Calculated properties

CsRb2Ag3As2 (space group #166) / PBEsol (remark: doubtful) / static dielectric constant 12.4
Pt4Cu2Al9 (space group #2), neutral missing aluminum atom (next to 6 Al and 5 Pt), 30 atoms per supercell / r2SCAN+SOC / DOS near EF (about ±0.4 eV) 0.232 states/eV per atom
Ti3TaC2 (space group #194), nitrogen incorporated on the carbon sublattice, substituted fraction x = 1/16 / PBEsol / DOS near EF (about ±0.4 eV) 0.598 states/eV per atom
Hf2WGa3 (space group #166) / r²SCAN / incompressibility 159 GPa
ScTaO4 (scandium tantalate) (space group #4), (001) surface plane, thickness t = 5.1 Å / r²SCAN / E_vac − E_VBM 4.69 eV
Zr4NiCu (space group #124), (101) surface plane, thickness t = 6.0 Å / HISS+SOC (remark: doubtful: it includes the strain energy of another functional's geometry) / surface formation energy 1.81 J m⁻²
MnPd10 (space group #12), (001) surface plane, thickness t = 11.8 Å / vdW-DF2 / DOS near EF (about ±0.2 eV) 1.667 states/eV per atom / degree of spin polarisation around EF 2.70 % / largest local spin magnetic moment μ_spin 3.788 μB
Pt2NiGe4 (space group R-3m), (11-20) surface, 7.8 Å film / MACE-MPA-0 (machine-learned potential) / surface formation energy 0.91 J m⁻²